DFT results

Compound & Symmetry & Case & Theory & Remark & Result \\
\hline
NiCuZnAl & P4mm & (110) surface, 4.1 Å film & HISS & - & work function 4.56 eV \\
monoclinic W₂Co₃Cu₂Ni & C2 & - & LDA & doubtful: it includes the strain energy of another functional's geometry & W₂Co₃Ni₃–W₂Co₃Cu₃ mixing energy (R32 endmembers as reference) -9.070 meV atom⁻¹ \\
hexagonal HfCu₂Al (10-10) surface & P6₃/mmc & 7.2 Å thin film & GGA-PBEsol & - & work function 4.08 eV \\
orthorhombic La₄RuCu₂Au & Pmm2 & - & r²SCAN & - & mean nearest-neighbour (NN) distance of gold for a coordination number of 2 3.131 Å \\
tetragonal Pt₁₂AgZn₃ & P4/mmm & - & r²SCAN & - & lattice constant a 3.917 Å; c-axis lattice parameter 15.62 Å \\
hexagonal Mg₃CuAl₃Ge₂ & P-62m & - & optB88-vdW & - & mean atomic volume 18.3 Å³/atom \\
hexagonal close-packed Y & - & substitutional Ta atom (TaY), substituted fraction x = 1/36 & r2SCAN+rVV10+SOC & - & substitution energy E_sub 1.66 eV \\
Nb4W3 & - & (0001) film, about 13 Å thick ({111} on the underlying cubic axes) & vdW-DF-cx & - & work function 4.33 eV \\
trigonal CaPb₂Te₃ & P-3m1 & - & r2SCAN+rVV10 & - & calculated maximum bandgap in the neighbourhood of the Fermi energy 1.478 eV; calculated gap between the highest occupied and lowest unoccupied levels 1.478 eV \\
cubic MnFeAs & F-43m & - & GGA-PBEsol & - & E_form -0.15 eV/atom \\
Sc3ZnAl2 & P4/mmm & - & SevenNet-l3i5 (machine-learned potential) & doubtful: it relaxed to a cell whose proportions differ from the given one's by over 8% & incompressibility 80 GPa \\
cubic CmO₂ (311) surface & Fm-3m & 9.7 Å thin film & HSE & - & largest single-site spin moment (m_max) 5.896 μB \\
orthorhombic GaAl₇N₈ & Fmm2 & - & DSH & - & calculated maximum bandgap in the neighbourhood of the Fermi energy 5.066 eV; calculated gap between the highest occupied and lowest unoccupied levels 5.066 eV \\
LaYNi4Ga2 & P-6m2 & neutral Ga interstitial, 32-atom cell & GGA-PBEsol & - & electronic DOS in a window of about ±0.4 eV centered on the Fermi energy 0.665 states/eV per atom \\
Y5CuTe4 & I4/m & - & PET-OMat-S (machine-learned potential) & - & mean atomic volume 28.4 Å³/atom \\
cubic ReTe₂ (001) surface & Pa-3 & 6.5 Å thin film & GGA-PBEsol & - & electronic DOS in a window of about ±0.2 eV centered on the Fermi energy 0.535 states/eV per atom \\